Calculated properties

Compound	System	Method	Remark	Result
6-atom Mo cluster on bare C54-TiSi2(001)	lowest form found, unreacted with the surface	RPBE	the same calculation in r2SCAN+rVV10 missed its lab check; rests on an intact structure that is metastable against reacting with the surface; the thin slab distorts; the surface is metastable, as it has a lower form	binding energy per atom relative to isolated adatoms (positive = bound) 0.76 eV; energy required to detach a single atom from the cluster onto the bare surface as an isolated adatom 0.62 eV; excess energy per atom relative to the bulk metal 1.08 eV; binding energy per atom relative to free atoms (positive = bound) 4.57 eV; energy required to break up into separate 4- and 2-atom clusters on the surface 0.72 eV; energy required to break up into separate 3- and 3-atom clusters on the surface 1.38 eV
gas-phase silylation reaction RhCl(CO)2 + Si2Cl6 → Rh(SiCl3)(CO)2 + SiCl4	-	transition-state theory with Eckart tunneling on PW6B95-D3(BJ)//ωB97X-D3(BJ)	not checked against measurements; overstated, as the saddle lies below the reactants	decadic logarithm of the reaction rate constant in cm³ per molecule per second at 100 °C in the high-pressure limit -13.9; decadic logarithm of the reaction rate constant in cm³ per molecule per second at 200 °C in the high-pressure limit -14.4; decadic logarithm of the reaction rate constant in cm³ per molecule per second at 300 °C in the high-pressure limit -14.6; decadic logarithm of the reaction rate constant in cm³ per molecule per second at 400 °C in the high-pressure limit -14.8
Al-doped rutile TiO2 with 2 Al replacing Ti and 1 O vacancy per 8 formula units	lowest arrangement found, (100) film at +1% biaxial strain, space group P1	DD-PBE0 on r2SCAN+rVV10 geometries	not checked against measurements	calculated E_gap 3.80 eV
gaseous NF2	name: nitrogen difluoride	binary-encounter-Bethe (BEB) theory on Hartree-Fock orbitals with an ωB97M-V threshold	not checked against measurements	electron-impact total ionization cross section (TICS) at 15 eV 0.0690 Å²; electron-impact total ionization cross section (TICS) at 20 eV 0.311 Å²; electron-impact total ionization cross section (TICS) at 30 eV 1.26 Å²; electron-impact total ionization cross section (TICS) at 50 eV 2.52 Å²; electron-impact total ionization cross section (TICS) at 70 eV 3.12 Å²; electron-impact total ionization cross section (TICS) at 100 eV 3.44 Å²
the reaction SiClCH3* → CH3* + SiCl* on Si-terminated MnP-type RhSi(011) (axes b < a < c)	-	RPBE//rev-vdW-DF2	-	forward barrier E_a,fwd, referenced to the adsorbed reactant 0.93 eV
H2* dissociation into 2 H* on the Al/Ni-terminated NiAl(110) surface	-	optB88-vdW//rev-vdW-DF2	not checked against measurements	reaction energy for separately adsorbed reactants and products -0.44 eV
Si(100)-(2×1) with 0.5 ML NH2 and 0.5 ML H (one of each on every dimer, NH2 all on one side of the row)	band of the scissor of NH2 bonded to Si (2 modes per cell) at the reacting site after the step N-H* + HfCl4 → N-HfCl3* + HCl, 1.2 nm² cell	DFT-PBEsol	the product may have lower forms	intensity-weighted mean harmonic frequency 1500 cm⁻¹
amorphous phase of InGaZnO4 (270 K/ps quench)	O atom (of a hydroxyl; neighbours Zn at 1.98 Å (which has 4 O), Zn at 1.99 Å (5 O), In at 2.13 Å (5 O); H at 1.030 Å; 1.03 Å from the defect) at interstitial H (charge +1; as a hydroxyl; nearest metals Zn at 2.4 Å, Zn at 2.5 Å, Zn at 2.6 Å, Ga at 2.6 Å and In at 2.6 Å), 1 eV broadening, energy scale calibrated to ZnO's measured peak	r2SCAN with a full core hole	such values missed their lab check; a learned potential made the glass	E_onset (O K-edge, σ = 0.25 Mb) 533.37 eV; E_centroid (O K-edge XAS, 528–548 eV) 539.99 eV; O K-edge XANES peak energy (peak 1 of 2) 540.8 eV; photon energy of O K-edge absorption peak 2 of 2 546.5 eV
K on pristine free-standing 1L h-BN (single atom)	at the transition state for passing through	r2SCAN+rVV10	-	sheet deformation energy 12.92 eV
gaseous PtF2	-	ωB97M-V//PBE0-D3(BJ)	spin-orbit coupling is treated only roughly	ground-state spin multiplicity 3
methylated amorphous SiO2 (a model of SiOCH), with 2.8 Si-CH3 and 1.4 OH per nm²	bis(ethylcyclopentadienyl)ruthenium adsorbed on a full inhibitor layer of methanesulfonic acid (bound by MeSO3H + OH* → CH3SO3* + H2O; 0.7 per nm²), 1.45 nm² cell, gas at 10 Pa	transition-state theory on r2SCAN+rVV10	not checked against measurements; one patch of a glass that a learned potential made; the slab may have a lower form; with estimated vibrations	common logarithm of the fraction of sites occupied by the intact molecule at equilibrium at 250 °C, disregarding reactions -8.9
gaseous Rh(EtCp)(cod)	name: (1,5-cyclooctadiene)(ethylcyclopentadienyl)rhodium	B2GP-PLYP-D3(BJ)//ωB97X-D3(BJ)	not checked against measurements; the ion is at best metastable	EA (adiabatic) -0.40 eV; anion vertical electron detachment energy (VEDE) 0.20 eV
amorphous In-Zn oxide (In:Zn = 1:5)	O atom (bonded to 4 Zn at 1.94 to 2.24 Å), defect-free, quenched sample 2	DFT-r2SCAN	such values missed their lab check; a learned potential made the glass	¹⁷O C_Q 2.99 MHz; EFG asymmetry parameter η 0.27
single Ru adatom on Ru(0001) with 25% of the surface-layer atoms replaced by Ag	-	r2SCAN+rVV10	not checked against measurements; the slab's magnetism may be an artefact; the added element's arrangement is assumed	adatom migration barrier for hopping in the most favourable direction 1.667 eV; exchange-mechanism migration barrier of the adatom at the surface 2.046 eV
gas-phase dissociative electron attachment e⁻ + ZnMe(iBu) → ZnMe⁻ + iBu	-	ωB97M-V//ωB97X-D3(BJ)	not checked against measurements	thermochemical threshold at 0 K 2.19 eV
CO adsorbed on diamond(100)-(2×1), with one H on each dimer atom	coverage 0.99 per nm², intact	r2SCAN+rVV10	-	shortest nonbonded C···H distance between adsorbate C and surface H 2.80 Å; maximum change in C–O bond length upon adsorption 0.001 Å